Calculated properties

We ran r²SCAN+rVV10 on Mg(10-10)/LaMg$_{3}$(110), coincidence cell 2 and found that its work of separation is 1.48 J m-2, its closest atomic contact across the interface is 2.88 Å and its Φ(Mg) − Φ(LaMg$_{3}$) is 0.0159 eV.
When LuMg(100)/MgO(100) is calculated with r²SCAN+rVV10 (remark: this method failed a lab check: work of separation), the work of separation is 0.917 J m-2.
We ran r²SCAN+rVV10 on Tm$_{2}$O$_{3}$(110)/RbLaO$_{2}$(10-11) and found that its work of separation is 1.27 J m-2, its closest atomic contact across the interface is 2.14 Å and its interface dipole (ID) is 1.47 eV.
When LaZn(110)/Cs$_{2}$O(0001) is calculated with r²SCAN+rVV10 (remark: this method failed a lab check: work of separation), the work of separation is 0.318 J m-2.
When TeO$_{3}$(01-12)/ZnO(10-10) is calculated with r²SCAN+rVV10, the work of separation is 1.58 J m-2, the closest atomic contact across the interface is 1.88 Å and the interface dipole (ID) is 2.33 eV.
When ZnO(11-20)/AlInP$_{2}$(100) [zincblende (110)], coincidence cell 2 is calculated with r²SCAN+rVV10, the work of separation is 1.35 J m-2, the closest atomic contact across the interface is 1.80 Å and the interface dipole (ID) is 0.207 eV.
When TiO$_{2}$(101) [I4$_{1}$/amd]/BaNb$_{2}$O$_{6}$(010) is calculated with r²SCAN+rVV10, the work of separation is 0.894 J m-2, the closest atomic contact across the interface is 1.91 Å and the interface dipole (ID) is 0.987 eV.
When a Ni(001) coating on BeAl$_{2}$O$_{4}$(100) is calculated with r²SCAN+rVV10 (remark: this method failed a lab check: a work of adhesion's change between two substrates), the work of separation is 1.95 J m-2, the work of adhesion (lesser of the work of separation and twice the metal surface energy) is 1.95 J m-2 and the wetting angle is 109 degrees.